DFT results

| crystal | space group | method | remark | energy of formation [eV per atom] |
|---|---|---|---|---|
| PtNi6Zn2 | C2/m | r2SCAN | - | -0.13 |
| YKFr2Br6 | Fm-3m | HSE06 | - | -2.07 |
| AlZn3Sr2 | P-6m2 | PBEsol | - | -0.19 |
| Co4Rh | P-6m2 | LDA | doubtful: it includes the strain energy of another functional's geometry | 0.11 |
| Ga3In3NP4As | P1 | r²SCAN+D3(BJ)-ATM | - | -0.37 |
| Ti4S6TeSe | Cm | MACE-MPA-0 (machine-learned potential) | doubtful: it includes the strain energy of another functional's geometry | -1.19 |
| Ni2Pt4CoFe | I4/mmm | MACE-MPA-0 (machine-learned potential) | - | -0.15 |
| CuCr2N | Pmmn | PET-OMat-S (machine-learned potential) | - | -0.13 |